Q: What does r2SCAN with HSE06 band edges give for the W_Mg defect in rutile magnesium difluoride (remark: spin-orbit coupling matters here, and is left out; less sure for a partly filled d or f shell; an unsure finite-size correction; the host's gap may be too narrow)?
A: The transition level above valence band (+2/+1) is 3.56 eV and the transition level below conduction band (+2/+1) is 5.91 eV.

Task: estimate the DD-PBE0 on r2SCAN geometries result for interstitial Al in amorphous Si2N2O (averaged over the lowest-energy site in each cell) (remark: not checked against measurements; a learned potential made the glass; the guest binds to a flaw of the glass in some cells; a charge between them is left out, as it didn't stay on the guest).
Answer: transition level above valence band (+3/+1) 1.81 eV

Q: What does rev-vdW-DF2 give for substitutional Co on the S site in freestanding 2H-MoS2 monolayer (remark: such values missed their lab check)?
A: The transition level above valence band (+1/0) is 0.14 eV, the transition level below conduction band (+1/0) is 1.59 eV, the transition level relative to the vacuum level (+1/0) is -6.02 eV, the transition level above valence band (0/-1) is 1.72 eV, the transition level below conduction band (0/-1) is 0.01 eV and the transition level relative to the vacuum level (0/-1) is -4.44 eV.

Task: estimate the HSE result for Y on C's site in 4H-SiC in P63mc (on the 2a site with 4 Si neighbours at a mean 1.89 Å) (remark: a charge may not be stable; an unsure finite-size correction; the host's gap may be too narrow; not checked against measurements).
Answer: transition level above valence band (+5/+4) 0.02 eV and transition level below conduction band (+5/+4) 3.12 eV